{"compound": "hydroxylated monoclinic ZrO2(-111) surface (4.5 bridging OH/nm²)", "system": "surface Zr atom (bonded to 6 O, and to O of the adsorbate; 1.7 Å below the adsorbate-free surface's top heavy atom; one of 2 alike) beside the adsorbed product of the step OH* + CF3COOH → O2CCF3* + H2O, adsorbed at an areal density of 0.75/nm²", "method": "r²SCAN ΔSCF on r²SCAN+rVV10 geometries", "remark": "its lab check passed, but had no case like this; the product may have lower forms; less sure for a transition metal in a compound", "ΔE_B(Zr 3d5/2) relative to the substrate line [eV]": 0.13, "ΔBE_initial(Zr 3d5/2) vs. substrate peak [eV]": 0.06, "core-hole screening contribution to the Zr 3d5/2 BE shift relative to the substrate signal [eV]": 0.07}
{"compound": "α-cristobalite SiO2(101) slab with single (Q3) silanols at a coverage of 4.9 nm⁻²", "system": "Zr atom (in C12H34N4Zr; bonded to 4 N, and to O of the surface) of reacted Zr(NEtMe)4 (turned into C12H34N4Zr (with H2 from the slab, on O)), adsorbed at an areal density of 0.61/nm²", "method": "PBEsol ΔSCF on r²SCAN+rVV10 geometries", "remark": "not checked against measurements; other products may be lower; less sure for a transition metal in a compound", "core-level Zr 3d5/2 binding-energy shift (relative to Zr bonded to 4 N in gaseous Zr(NEtMe)4) [eV]": 1.68}
{"compound": "Si(100)-(2×1), with one OH and one H on each dimer, and every OH on the same side of the row", "system": "Zr atom (in C11H24N3Zr; bonded to 3 N and 5 C, and to O of the surface) of reacted ZrCp(NMe2)3 (turned into C11H24N3Zr (with H from the slab, on O)), coverage 0.85 per nm²", "method": "r²SCAN ΔSCF on r²SCAN+rVV10 geometries", "remark": "not checked against measurements; other products may be lower; less sure, as electrons probably drifted into a level that the hole pulls down; less sure for a transition metal in a compound", "core-level Zr 3d5/2 binding-energy shift (relative to Zr bonded to 3 N and 5 C in gaseous ZrCp(NMe2)3) [eV]": -0.04, "final-state (screening) part of the Zr 3d5/2 shift (relative to Zr bonded to 3 N and 5 C in gaseous ZrCp(NMe2)3) [eV]": -1.12}
{"compound": "hydroxylated α-Al2O3(0001), with 15.3 bridging OH per nm²", "system": "Zr atom (in C6H18N3Zr; bonded to 3 N, and to 3 O of the surface) of the adsorbed product of the step O-H* + Zr(NMe2)4 → O-Zr(NMe2)3* + HNMe2, coverage 0.73 per nm²", "method": "HSE06 ΔSCF on r²SCAN+rVV10 geometries", "remark": "not checked against measurements; the product may have lower forms; less sure for a transition metal in a compound", "core-level Zr 3d5/2 binding-energy shift (relative to Zr bonded to 4 N in gaseous Zr(NMe2)4) [eV]": -0.66}